Simulation summary

At the r2SCAN+rVV10 level, ScVSi (P4/nmm) shows a density of 4.17 g/cm^3, a ΔE vs. competing phases of 7 meV/atom, an E_coh per atom of 5.35 eV per atom and a total density of states (TDOS) at EF of 0.50 per eV per atom.

According to DFT-r2SCAN, Fe3Ir5 (Cmmm) has a density of 17.27 g/cm^3, a ΔE vs. competing phases of 40 meV/atom, an E_coh per atom of 6.30 eV per atom and a total density of states (TDOS) at EF of 0.82 per eV per atom.

According to DFT-PBEsol, Hf6BeSb2 (P-62m) has a density of 12.27 g/cm^3, a ΔE vs. competing phases of -71 meV/atom and a total density of states (TDOS) at EF of 0.37 per eV per atom.

According to DFT-r2SCAN, Sr3Fe2O4Cl2 (I4/mmm) has a density of 4.66 g/cm^3, a ΔE vs. competing phases of 76 meV/atom and an E_coh per atom of 5.02 eV per atom.

At the DFT-r2SCAN level, Ba24Nb15O60(AsO4) (R3m) (no spin) shows a density of 5.34 g/cm^3 and an E_coh per atom of 6.29 eV per atom.

At the DFT-r2SCAN level, Cu4HfTe4 (I-42m) shows a density of 7.06 g/cm^3, a ΔE vs. competing phases of 36 meV/atom and an E_coh per atom of 3.81 eV per atom.

At the r2SCAN+rVV10 level, MgZn2Sb2 (P-3m1) (NSP calculation) shows a density of 5.73 g/cm^3, an E_coh per atom of 2.33 eV per atom and a total density of states (TDOS) at EF of 0.114 per eV per atom.

According to optB86b-vdW, RbTlO (C2/m) has a density of 6.69 g/cm^3 and a ΔE vs. competing phases of -87 meV/atom.